Task: estimate the r2SCAN ΔSCF on r2SCAN+rVV10 geometries result for a surface N atom (bonded to 2 H and 2 Si; donating 2 H bonds to N; 1.4 Å below the adsorbate-free surface's top heavy atom) beside the adsorbed product of the step N-H* + WF6 → N-WF5* + HF on (0001) face of beta-Si3N4 bearing 6.0 NH2 and 6.0 NH species per square nanometre (adsorbed at an areal density of 0.67/nm²) (remark: its lab check passed, but had no case like this; the product may have lower forms).
Answer: N 1s core-level binding energy (CLBE, from the surface's pre-adsorption vacuum level, aligned to one measured peak) 402.94 eV, N 1s binding energy shift relative to the substrate peak 2.52 eV, N 1s BE shift from the substrate line (initial-state part only) 2.02 eV and final-state (screening) contribution to the N 1s binding energy shift from the substrate line 0.50 eV